DFT results

[r2SCAN meta-GGA] PbZrO3(100) surface (space group Amm2, No. 38), terminated by PbO over ZrO2 and, on the other side, terminated by ZrO2 over PbO: surface energy averaged over both terminations = 0.92 J/m^2, isotropic part of the mean tensile surface stress = 1.3 N/m
[r2SCAN meta-GGA] CoPd7(001) surface (space group I4/mmm, No. 139), terminated by 2 Pd over 2 Pd and CoPd and, on the other side, terminated by 2 Pd over CoPd: surface energy averaged over both terminations = 1.62 J/m^2, isotropic part of the mean tensile surface stress = 1.7 N/m
[r2SCAN meta-GGA] La2Ti3VO10(103) surface (space group I-4m2, No. 119), terminated by O over Ti2O2 and, on the other side, terminated by LaO over TiO2: surface energy averaged over both terminations = 1.19 J/m^2, isotropic part of the mean tensile surface stress = 1.7 N/m
[r2SCAN meta-GGA] Ti2ZnN MAX phase(10-10) surface, terminated by Ti2Zn over Ti2Zn and, on the other side, terminated by 2 N over Ti2Zn: surface energy averaged over both terminations = 2.31 J/m^2, isotropic part of the mean tensile surface stress = -0.4 N/m
[r2SCAN meta-GGA] Co5Ge3(001) surface (space group Cmmm, No. 65), terminated by Co2Ge2 over Co3Ge and, on the other side, terminated by Co3Ge over Co2Ge2: surface energy averaged over both terminations = 1.68 J/m^2, isotropic part of the mean tensile surface stress = 3.7 N/m
[r2SCAN meta-GGA] FeGaAl(011) surface (space group Pmmm, No. 47), terminated by GaAl over Fe and, on the other side, terminated by Fe over GaAl: surface energy averaged over both terminations = 1.87 J/m^2, isotropic part of the mean tensile surface stress = -0.4 N/m
[r2SCAN meta-GGA] Co2Ir(001) surface (space group Cm, No. 8), terminated by Co over Ir and Co and, on the other side, terminated by Ir over Co and Co: surface energy averaged over both terminations = 2.38 J/m^2, isotropic part of the mean tensile surface stress = 3.6 N/m
[r2SCAN meta-GGA] FePd3Pt4(001) surface (space group I4/mmm, No. 139), terminated by 2 Pt over FePd and, on the other side, terminated by 2 Pd over 2 Pt: surface energy averaged over both terminations = 1.83 J/m^2, isotropic part of the mean tensile surface stress = 2.4 N/m